{"formula": "B₂NP", "sg": "R3m, No. 160", "xc": "SevenNet-0 (machine-learned potential)", "volume [Å³ per atom]": 9}
{"formula": "V₂Sr₅SbO₁₀", "sg": "Cm, No. 8", "xc": "PBE+U", "formation energy [eV per atom]": -2.9}
{"formula": "Pb₂Nb₃Ta₃", "sg": "R32, No. 155", "xc": "PET-OMAD-S (machine-learned potential)", "formation energy [eV per atom]": 0.2}
{"formula": "defect chalcopyrite In₂CdTe₄", "xc": "r2SCAN", "mean electron effective mass [electron masses]": 0.13, "observed": "electron mass = 0.15 m_e (approximate, thermoelectric power)"}
{"formula": "Li2SrSnS4", "sg": "I-42m", "case": "+2.4% uniaxial strain along [100], other dimensions held", "xc": "PBEsol", "static dielectric constant": 11}
{"formula": "Cd₅SSe₂Te₂", "sg": "R3m, No. 160", "xc": "PBEsol", "remark": "doubtful", "elastic constant C44 [GPa]": 12.69, "Poisson's ratio (Hill average)": 0.367, "longitudinal speed of sound in a polycrystal [km/s]": 3.435, "transverse speed of sound in a polycrystal [km/s]": 1.575, "elastic Debye temperature [K]": 170.7}
{"formula": "WSiO₄", "sg": "I-4m2, No. 119", "xc": "PBE", "density [g/cm³]": 4.335, "mean distance to the nearest neighbour [Å]": 1.675, "lattice constant a [Å]": 6.311, "lattice constant c [Å]": 5.308, "mean distance from the W site to its 4 nearest neighbours [Å]": 1.877}
{"formula": "TiO₂", "sg": "Pnma, No. 62", "xc": "GFN1-xTB (tight binding)", "remark": "doubtful: it relaxed to a cell whose proportions differ from the given one's by over 8%", "mean electron effective mass [electron masses]": 2.09, "observed": "TiO2 (anatase, I41/amd): electron mass = 1 m_e (smallest effective mass, slightly oxygen-deficient)"}